PtNi2 (C2/m), (100) surface, 3.9 Å film | HSE06 | electron work function 4.32 eV